Crystal  Symmetry  System  Theory  Vacancy-induced change in total magnetic moment [μB]
Nb4SiC3 MAX phase  -  V_C^{×}  r2SCAN meta-GGA  0.00
cubic Ni6GeO8  Fm-3m, cubic  V_O^{×}  r2SCAN+U  0.00
triclinic CaRuO4  P-1, triclinic  V_O^{×}  r2SCAN meta-GGA  0.00
In2SnSe  I-42d  neutral In vacancy  r2SCAN+rVV10  0.00
orthorhombic ThHf3N5  Cmcm, orthorhombic  V_N^{×}  r2SCAN meta-GGA  0.00
cubic Li2IrGa  F-43m, cubic  V_Ga^{×}  r2SCAN meta-GGA  0.00
B2 MnNi  Pm-3m, cubic  V_Ni^{×}  r2SCAN meta-GGA  -1.37
cubic KMgBO3  P213, cubic  V_B^{×}  r2SCAN meta-GGA  1
orthorhombic PdAg2S  Cmcm, orthorhombic  V_Ag^{×}  r2SCAN meta-GGA  0.00
orthorhombic Ag2SiTe3  Cmc21, orthorhombic  V_Ag^{×}  r2SCAN+rVV10  0.00
KAu2Cd4  P42/mnm  neutral Cd vacancy  r2SCAN meta-GGA  0.00
Pd3Pb  Pm-3m  neutral Pd vacancy  DFT (PBEsol)  0.00